DFT results

Formula & System & Theory & Remark & Result \\
\hline
Co(EtCp)2 adsorbed on Si-terminated CoSi2(111) precovered with 16.1 Si per nm² & surface cell area 1.49 nm² & r2SCAN+rVV10//rev-vdW-DF2 & the same calculation in rev-vdW-DF2 missed its lab check on clean surfaces & adsorption energy (negative if bound) -1.75 eV \\
TiCl$_4$ adsorbed on the C$_2$H$_5$-precovered Al-terminated Al$_3$Ti(110) surface (5.7 C$_2$H$_5$/nm²) & surface cell area 1.4 nm² & RPBE//rev-vdW-DF2 & the same calculation in rev-vdW-DF2 missed its lab check on clean surfaces & adsorption energy (negative if bound) 0.27 eV \\
HI/NbSi$_2$(10$\bar{1}$2) (Si-terminated, Si precoverage 9.8 nm⁻²) & surface cell area 1.53 nm² & r2SCAN+rVV10//rev-vdW-DF2 & the same calculation in rev-vdW-DF2 missed its lab check on clean surfaces; an adsorbed state may be short-lived & adsorption energy (negative if bound) -0.34 eV \\
HNMe2 adsorbed on bare zinc-blende ZnS(110) & molecular adsorbate, areal density 0.82 nm⁻² & ωB97M-V//r2SCAN+rVV10 & the same calculation in r2SCAN+rVV10 missed its lab check & adsorption energy (negative if bound) -1.50 eV \\
Ti(C$_6$H$_6$)$_2$ on Si-terminated C54 TiSi$_2$(111) with preadsorbed N(CH$_3$)$_2$ (3.9 nm⁻²) & surface cell area 1.82 nm² & RPBE//rev-vdW-DF2 & the same calculation in rev-vdW-DF2 missed its lab check on clean surfaces & adsorption energy (negative if bound) 0.34 eV \\
H2 adsorbed on Ir(111) precovered with 1.2 (Cp) per nm² & 1.61 nm² cell & rev-vdW-DF2 & this method missed its lab check on clean surfaces & adsorption energy (negative if bound) -0.09 eV \\
adsorbed MoO$_2$Cl$_2$ on a bare monoclinic ZrO$_2$ (001) surface & molecular adsorbate, areal density 0.93 nm⁻² & ωB97M-V//r2SCAN+rVV10 & not checked against measurements; partly dissociated, with a bond stretched by over 18%; the surface is metastable, as it has a lower form; at best metastable, as a reacted form is lower in r2SCAN+rVV10; a bond of the surface opens & adsorption energy (negative if bound) -3.45 eV \\
SiHCl3 adsorbed on Co/Si-terminated CoSi(100) precovered with 13.7 Si per nm² & 1.17 nm² cell & RPBE//rev-vdW-DF2 & the same calculation in rev-vdW-DF2 missed its lab check on clean surfaces & adsorption energy (negative if bound) 0.25 eV \\
CH$_3$C(CH$_2$)NH$_2$/Pt(111) adsorption system & - & rev-vdW-DF2 & this method missed its lab check & adsorption energy (negative if bound) -2.05 eV; formation energy (against CH4(g), NH3(g) and H2(g)) 1.19 eV \\
Mo((CH3)3CN)2(N(CH3)2)2 adsorbed on Mo(321) precovered with 7.8 H per nm² & surface cell area 1.67 nm² & rev-vdW-DF2 & this method missed its lab check on clean surfaces & adsorption energy (negative if bound) -4.12 eV \\
Al(dmap)(CH3)2 adsorbed on Al-terminated NiAl(100) & dmap: 1-dimethylamino-2-propoxide & rev-vdW-DF2 & this method missed its lab check; some starts fell apart, so it may be short-lived & adsorption energy (negative if bound) -2.24 eV; formation energy (against Al(s), CH4(g), H2O(g), NH3(g) and H2(g)) 1.98 eV \\
CF$_2$ adsorbed on As-S dimer-terminated GaAs(100)-(2×2) & molecular adsorbate, areal density 0.78 nm⁻² & r2SCAN+rVV10 & not checked against measurements; at best metastable, as a reacted form is lower in r2SCAN+rVV10; a bond of the surface opens & adsorption energy (negative if bound) -1.68 eV \\
MoF$_6$ on the clean bixbyite In$_2$O$_3$(111) surface & molecular adsorbate, areal density 0.56 nm⁻² & r2SCAN+rVV10 & not checked against measurements; partly dissociated, with a bond stretched by over 18%; at best metastable, as a reacted form is lower in r2SCAN+rVV10; a bond of the surface opens & adsorption energy (negative if bound) -2.13 eV \\
SiH2(NHtBu)2 adsorbed on bare MgO(100) & molecular adsorbate, areal density 0.71 nm⁻² & HSE06-D3//r2SCAN+rVV10 & not checked against measurements & adsorption energy (negative if bound) -2.28 eV \\
SiCl$_4$ adsorbed on Ni/Si-terminated NiSi(111) precovered with 1.9 dmap per nm² & 1.54 nm² cell, dmap: 1-dimethylamino-2-propoxide & RPBE//rev-vdW-DF2 & the same calculation in rev-vdW-DF2 missed its lab check on clean surfaces; the layer has a lower arrangement that the search missed & adsorption energy (negative if bound) 0.35 eV \\
ZrCl$_4$ adsorbed on fluorinated wurtzite ZnO(0001), with 5.6 bridging F per nm² & molecular adsorbate, areal density 0.92 nm⁻² & rev-vdW-DF2//r2SCAN+rVV10 & not checked against measurements; the slab has an unscreened polarization field; at best metastable, as a reacted form is lower in r2SCAN+rVV10; a bond of the surface opens & adsorption energy (negative if bound) -2.53 eV \\
CH$_2$CCHCHCHCCH/Rh(100) adsorption system & - & optB88-vdW//rev-vdW-DF2 & the same calculation in rev-vdW-DF2 missed its lab check & adsorption energy (negative if bound) -6.22 eV; formation energy (against CH4(g) and H2(g)) 5.28 eV \\
CF2 adsorbed on Ge(111), with one Cl on each top Ge atom & coverage 0.80 per nm², intact & r2SCAN+rVV10 & not checked against measurements; at best metastable, as a reacted form is lower in r2SCAN+rVV10 & adsorption energy (negative if bound) -0.15 eV \\
Ru(EtCp)(dmpd) adsorbed on Ru(10-15) precovered with 1.2 dmpd per nm² & 1.69 nm² cell, dmpd: 2,4-dimethylpentadienyl & optB88-vdW//rev-vdW-DF2 & the same calculation in rev-vdW-DF2 missed its lab check on clean surfaces & adsorption energy (negative if bound) -2.13 eV; change in adsorption energy from the clean surface (positive if weaker) 2.05 eV \\
BCl3 adsorbed on 4H-SiC(000-1), with one H on each top C atom & coverage 1.02 per nm², intact & rev-vdW-DF2//r2SCAN+rVV10 & not checked against measurements & adsorption energy (negative if bound) -0.31 eV \\
SiH2(NHtBu)2 adsorbed on Si(110), with one H on each top Si atom & molecular adsorbate, areal density 0.60 nm⁻² & r2SCAN+rVV10 & not checked against measurements & adsorption energy (negative if bound) -0.50 eV \\
AlH3(N(CH3)3) adsorbed on Al-terminated RuAl(100) precovered with 2.5 (EtCp) per nm² & surface cell area 1.61 nm² & RPBE//rev-vdW-DF2 & the same calculation in rev-vdW-DF2 missed its lab check on clean surfaces; the layer rearranges into a higher form than its reference, and a lower one may exist; the search may have missed a lower arrangement of the layer & adsorption energy (negative if bound) 0.44 eV \\
CH$_4$ on clean Au(111) & molecular adsorbate, areal density 0.86 nm⁻² & r2SCAN+rVV10 & this method missed its lab check; the real surface's reconstruction is left out & adsorption energy (negative if bound) -0.18 eV \\
ZrCl$_4$ on GaN(10$\bar{1}$0) with every top Ga capped by one NH$_2$ and every top N capped by one H & molecular adsorbate, areal density 1.01 nm⁻² & RPBE-D3//r2SCAN+rVV10 & not checked against measurements & adsorption energy (negative if bound) -2.14 eV \\
SiH$_3$N(CH$_3$)$_2$ adsorbed on Ni-terminated δ-Ni$_2$Si(100) (axes b < a < c) precovered with 2.9 CH$_2$CHCH$_2$ per nm² & surface cell area 1.05 nm² & optB88-vdW//rev-vdW-DF2 & the same calculation in rev-vdW-DF2 missed its lab check on clean surfaces; the layer rearranges into a higher form than its reference, and a lower one may exist; it may split as it lands & adsorption energy (negative if bound) -1.32 eV \\
ScCp3 adsorbed on Al/Sc-terminated Al3Sc(111) precovered with 2.5 CH3CH(CH2)CH3 per nm² & surface cell area 2.03 nm² & RPBE//rev-vdW-DF2 & the same calculation in rev-vdW-DF2 missed its lab check on clean surfaces & adsorption energy (negative if bound) 0.30 eV; change in adsorption energy from the clean surface (positive if weaker) 0.52 eV \\
SiH$_3$N(CH$_3$)$_2$/PtSi(011) (b < a < c setting, Si-terminated) with 6.3 Cl/nm² preadsorbed & surface cell area 1.58 nm² & optB88-vdW//rev-vdW-DF2 & the same calculation in rev-vdW-DF2 missed its lab check on clean surfaces & adsorption energy (negative if bound) -0.49 eV \\
SiCl4 adsorbed on Si-terminated Mo3Si(110) precovered with 16.3 O per nm² & 1.35 nm² cell & RPBE//rev-vdW-DF2 & the same calculation in rev-vdW-DF2 missed its lab check on clean surfaces; the surface itself rearranges; the layer rearranges into a lower form than its reference; the search may have missed a lower arrangement of the layer; may include a further rebuilding of the surface & adsorption energy (negative if bound) 0.24 eV; change in adsorption energy from the clean surface (positive if weaker) -0.06 eV \\
W(CO)$_6$ on a free-standing WS$_2$ monolayer & molecular adsorbate, areal density 0.72 nm⁻² & RPBE-D3//r2SCAN+rVV10 & not checked against measurements & adsorption energy (negative if bound) -0.45 eV \\
EtOH adsorbed on hydroxylated tetragonal SrTiO3(001), SrO-ended, with 3.3 OH that bridge two Sr and 3.3 lattice OH per nm² & molecular adsorbate, areal density 0.83 nm⁻² & rev-vdW-DF2//r2SCAN+rVV10 & not checked against measurements; the real surface's reconstruction is left out; the surface is metastable, as it has a lower form; at best metastable, as a reacted form is lower in r2SCAN+rVV10 & adsorption energy (negative if bound) -0.99 eV \\
HBr on α-Al$_2$O$_3$(0001) chlorinated to 5.1 terminal Cl per nm², with 5.1 bridging OH per nm² & molecular adsorbate, areal density 0.73 nm⁻² & ωB97M-V//r2SCAN+rVV10 & not checked against measurements & adsorption energy (negative if bound) -0.13 eV \\
C$_2$H$_4$ on fluorinated TiO$_2$(101) (anatase) carrying 5.2 terminal F and 5.2 bridging F per square nanometre & molecular adsorbate, areal density 0.86 nm⁻² & ωB97M-V//r2SCAN+rVV10 & not checked against measurements & adsorption energy (negative if bound) -0.22 eV \\